Within r²SCAN shifted to the HSE06 gap, trigonal AlCaNaF6 (space group P321, trigonal) is found to have a n(0) of 1.37, an electronic contribution to the dielectric constant of 1.88, an index of refraction n for 589 nm light of 1.37, a long-wavelength birefringence of 0.000, a birefringence (λ = 589 nm) of 0.000 and a ν_d of 120.

Within r²SCAN shifted to the HSE06 gap with spin–orbit coupling, trigonal AgKTeCl6 (space group P312, trigonal) is found to have a n(0) of 1.96, an electronic contribution to the dielectric constant of 3.82, an index of refraction n for 589 nm light of 2.05, a long-wavelength birefringence of 0.054, a birefringence (λ = 589 nm) of 0.074 and a ν_d of 13.

Within r²SCAN+U+rVV10 shifted to the HSE06 gap, trigonal Mn2Rb3GeCl9 (space group P-3m1, trigonal) is found to have a n(0) of 1.86, an electronic contribution to the dielectric constant of 3.46, an index of refraction n for 589 nm light of 1.91, a long-wavelength birefringence of 0.001, a birefringence (λ = 589 nm) of 0.004 and a ν_d of 21.

tetragonal TaKCs2Po4 (space group I-42m, tetragonal) was studied in r²SCAN+rVV10 shifted to the HSE06 gap, where its n(0) equals 2.43, its electronic contribution to the dielectric constant equals 5.91, its index of refraction n for 589 nm light equals 2.95, its long-wavelength birefringence equals 0.026, its birefringence (λ = 589 nm) equals 0.057 and its absorption threshold for vertical transitions at α = 1 μm⁻¹ equals 1.79 eV.

orthorhombic ReCa2RbN4 (space group Pmn2_1, orthorhombic) was studied in r²SCAN shifted to the HSE06 gap, where its n(0) equals 2.18, its electronic contribution to the dielectric constant equals 4.77, its index of refraction n for 589 nm light equals 2.29, its long-wavelength birefringence equals 0.012, its birefringence (λ = 589 nm) equals 0.017 and its ν_d equals 15.

Within r²SCAN+rVV10 shifted to the HSE06 gap, C10H4O9Sr2 (space group C2/c) is found to have a n(0) of 1.80, an electronic contribution to the dielectric constant of 3.22, an index of refraction n for 589 nm light of 1.84, a long-wavelength birefringence of 0.257, a birefringence (λ = 589 nm) of 0.298 and a ν_d of 24.

orthorhombic NaAtO3 (space group Pnma, orthorhombic) was studied in r²SCAN shifted to the HSE06 gap, where its n(0) equals 2.08, its electronic contribution to the dielectric constant equals 4.32, its index of refraction n for 589 nm light equals 2.14, its long-wavelength birefringence equals 0.184, its birefringence (λ = 589 nm) equals 0.207 and its ν_d equals 24.

monoclinic LiPSeS2 (space group C2/m, monoclinic) was studied in r²SCAN shifted to the HSE06 gap, where its n(0) equals 2.39, its electronic contribution to the dielectric constant equals 5.69, its index of refraction n for 589 nm light equals 2.57, its long-wavelength birefringence equals 0.257, its birefringence (λ = 589 nm) equals 0.317 and its absorption threshold for vertical transitions at α = 1 μm⁻¹ equals 2.69 eV.

orthorhombic Na2CoPO4F (space group Pbcn, orthorhombic) was studied in r²SCAN+U shifted to the HSE06 gap, where its n(0) equals 1.58, its electronic contribution to the dielectric constant equals 2.50, its index of refraction n for 589 nm light equals 1.59, its long-wavelength birefringence equals 0.005, its birefringence (λ = 589 nm) equals 0.005 and its ν_d equals 63.

triclinic C9H17NO2 (space group P-1, triclinic) was studied in r²SCAN+rVV10 shifted to the HSE06 gap, where its n(0) equals 1.58, its electronic contribution to the dielectric constant equals 2.49, its index of refraction n for 589 nm light equals 1.59, its long-wavelength birefringence equals 0.063, its birefringence (λ = 589 nm) equals 0.068 and its ν_d equals 66.

monoclinic CsNCl (space group P2_1/c, monoclinic) was studied in r²SCAN+rVV10 shifted to the HSE06 gap, where its n(0) equals 1.48, its electronic contribution to the dielectric constant equals 2.18, its index of refraction n for 589 nm light equals 1.49, its long-wavelength birefringence equals 0.045, its birefringence (λ = 589 nm) equals 0.046 and its ν_d equals 53.

trigonal V2AcRb3O8 (space group P-3m1, trigonal) was studied in r²SCAN shifted to the HSE06 gap, where its n(0) equals 1.80, its electronic contribution to the dielectric constant equals 3.22, its index of refraction n for 589 nm light equals 1.83, its long-wavelength birefringence equals 0.053, its birefringence (λ = 589 nm) equals 0.056 and its ν_d equals 31.

Within r²SCAN+rVV10 shifted to the HSE06 gap, monoclinic SrBaGeSe4 (space group P2_1/m, monoclinic) is found to have a n(0) of 2.37, an electronic contribution to the dielectric constant of 5.61, an index of refraction n for 589 nm light of 2.52, a long-wavelength birefringence of 0.040, a birefringence (λ = 589 nm) of 0.061 and an absorption threshold for vertical transitions at α = 1 μm⁻¹ of 2.53 eV.

Within r²SCAN+rVV10 shifted to the HSE06 gap, rhombohedral Sn2InTlBr6 (space group R3, rhombohedral) is found to have a n(0) of 2.27, an electronic contribution to the dielectric constant of 5.15, an index of refraction n for 589 nm light of 2.42, a long-wavelength birefringence of 0.032, a birefringence (λ = 589 nm) of 0.026 and a ν_d of 11.

Within r²SCAN+rVV10 shifted to the HSE06 gap, monoclinic C4H8N12O6 (space group P2_1/c, monoclinic) is found to have a n(0) of 1.78, an electronic contribution to the dielectric constant of 3.16, an index of refraction n for 589 nm light of 1.85, a long-wavelength birefringence of 0.504, a birefringence (λ = 589 nm) of 0.601 and a ν_d of 12.

EuIrAgH6 (space group F-43m) was studied in r²SCAN shifted to the HSE06 gap, where its n(0) equals 2.44, its electronic contribution to the dielectric constant equals 5.96, its index of refraction n for 589 nm light equals 2.46, its absorption threshold for vertical transitions at α = 1 μm⁻¹ equals 1.74 eV, its calculated energy difference ΔE (absorption onset minus band gap) equals 0.01 eV and its absorption threshold for vertical transitions at α = 10 μm⁻¹ equals 1.77 eV.

C12H9AuCl3N3 (space group P-1) was studied in r²SCAN+rVV10 shifted to the HSE06 gap, where its n(0) equals 1.94, its electronic contribution to the dielectric constant equals 3.77, its index of refraction n for 589 nm light equals 2.03, its long-wavelength birefringence equals 0.312, its birefringence (λ = 589 nm) equals 0.351 and its absorption threshold for vertical transitions at α = 1 μm⁻¹ equals 2.51 eV.

Within r²SCAN+rVV10 shifted to the HSE06 gap, triclinic GaGdBa2S5 (space group P-1, triclinic) is found to have a n(0) of 2.26, an electronic contribution to the dielectric constant of 5.12, an index of refraction n for 589 nm light of 2.36, a long-wavelength birefringence of 0.051, a birefringence (λ = 589 nm) of 0.059 and a ν_d of 18.

monoclinic La2NH3 (space group C2/m, monoclinic) was studied in r²SCAN shifted to the HSE06 gap, where its n(0) equals 2.34, its electronic contribution to the dielectric constant equals 5.49, its index of refraction n for 589 nm light equals 2.54, its long-wavelength birefringence equals 0.036, its birefringence (λ = 589 nm) equals 0.043 and its absorption threshold for vertical transitions at α = 1 μm⁻¹ equals 2.68 eV.

trigonal VSrNaF6 (space group P312, trigonal) was studied in r²SCAN+U shifted to the HSE06 gap, where its n(0) equals 1.43, its electronic contribution to the dielectric constant equals 2.05, its index of refraction n for 589 nm light equals 1.44, its long-wavelength birefringence equals 0.010, its birefringence (λ = 589 nm) equals 0.010 and its ν_d equals 80.

Within r²SCAN shifted to the HSE06 gap with spin–orbit coupling, monoclinic Pb2Cd2K3Rb (space group Pm, monoclinic) is found to have a n(0) of 3.72, an electronic contribution to the dielectric constant of 13.9, an index of refraction n for 589 nm light of 3.15, a long-wavelength birefringence of 0.894, a birefringence (λ = 589 nm) of 1.465 and an absorption threshold for vertical transitions at α = 1 μm⁻¹ of 0.60 eV.

Within r²SCAN+rVV10 shifted to the HSE06 gap, C12H12N2O2 (space group P21/c) is found to have a n(0) of 1.77, an electronic contribution to the dielectric constant of 3.13, an index of refraction n for 589 nm light of 1.80, a long-wavelength birefringence of 0.244, a birefringence (λ = 589 nm) of 0.270 and a ν_d of 30.

monoclinic CrCmO4Cl (space group C2/m, monoclinic) was studied in r²SCAN shifted to the HSE06 gap, where its n(0) equals 2.15, its electronic contribution to the dielectric constant equals 4.61, its index of refraction n for 589 nm light equals 2.27, its long-wavelength birefringence equals 0.159, its birefringence (λ = 589 nm) equals 0.184 and its ν_d equals 10.

Within r²SCAN+rVV10 shifted to the HSE06 gap, KTlAl2Cl8 (space group R-3) is found to have a n(0) of 1.69, an electronic contribution to the dielectric constant of 2.85, an index of refraction n for 589 nm light of 1.71, a long-wavelength birefringence of 0.010, a birefringence (λ = 589 nm) of 0.010 and a ν_d of 42.

monoclinic NpCa2Li3S6 (space group C2/m, monoclinic) was studied in r²SCAN shifted to the HSE06 gap, where its n(0) equals 2.32, its electronic contribution to the dielectric constant equals 5.37, its index of refraction n for 589 nm light equals 2.52, its long-wavelength birefringence equals 0.038, its birefringence (λ = 589 nm) equals 0.074 and its absorption threshold for vertical transitions at α = 1 μm⁻¹ equals 2.43 eV.

monoclinic C12H16CaCl2N4O4 (space group C2/c, monoclinic) was studied in r²SCAN+rVV10 shifted to the HSE06 gap, where its n(0) equals 1.71, its electronic contribution to the dielectric constant equals 2.93, its index of refraction n for 589 nm light equals 1.75, its long-wavelength birefringence equals 0.240, its birefringence (λ = 589 nm) equals 0.266 and its ν_d equals 27.

monoclinic YbSrI4 (space group P2/m, monoclinic) was studied in r²SCAN shifted to the HSE06 gap with spin–orbit coupling, where its n(0) equals 1.87, its electronic contribution to the dielectric constant equals 3.51, its index of refraction n for 589 nm light equals 1.95, its long-wavelength birefringence equals 0.062, its birefringence (λ = 589 nm) equals 0.109 and its absorption threshold for vertical transitions at α = 1 μm⁻¹ equals 2.55 eV.

Within r²SCAN+rVV10 shifted to the HSE06 gap, monoclinic UBa2Tl3Se6 (space group C2/m, monoclinic) is found to have a n(0) of 2.63, an electronic contribution to the dielectric constant of 6.92, an index of refraction n for 589 nm light of 3.14, a long-wavelength birefringence of 0.093, a birefringence (λ = 589 nm) of 0.312 and an absorption threshold for vertical transitions at α = 1 μm⁻¹ of 2.08 eV.

Within r²SCAN shifted to the HSE06 gap, tetragonal strontium oxyorthosilicate (Sr3SiO5) (space group I4/mcm, tetragonal) is found to have a n(0) of 1.77, an electronic contribution to the dielectric constant of 3.15, an index of refraction n for 589 nm light of 1.79, a long-wavelength birefringence of 0.002, a birefringence (λ = 589 nm) of 0.002 and a ν_d of 54. When Sr3SiO5 (P4/ncc) is measured, the refractive index is 1.785 (at 589 nm, least principal value).

Within r²SCAN shifted to the HSE06 gap, Na2Te2O7 (space group Imma) is found to have a n(0) of 1.85, an electronic contribution to the dielectric constant of 3.42, an index of refraction n for 589 nm light of 1.90, a long-wavelength birefringence of 0.052, a birefringence (λ = 589 nm) of 0.057 and an absorption threshold for vertical transitions at α = 1 μm⁻¹ of 3.23 eV.

rhombohedral HfLa3K3S8 (space group R-3m, rhombohedral) was studied in r²SCAN+rVV10 shifted to the HSE06 gap, where its n(0) equals 2.18, its electronic contribution to the dielectric constant equals 4.75, its index of refraction n for 589 nm light equals 2.30, its long-wavelength birefringence equals 0.166, its birefringence (λ = 589 nm) equals 0.212 and its ν_d equals 12.

tetragonal Ga2ZnGeN4 (space group I-42m, tetragonal) was studied in r²SCAN shifted to the HSE06 gap, where its n(0) equals 2.25, its electronic contribution to the dielectric constant equals 5.04, its index of refraction n for 589 nm light equals 2.32, its long-wavelength birefringence equals 0.002, its birefringence (λ = 589 nm) equals 0.005 and its ν_d equals 19.